Computed values

MoReN2O2 [Pc], at 6 GPa | PBE | atomic volume 10 Å^3/atom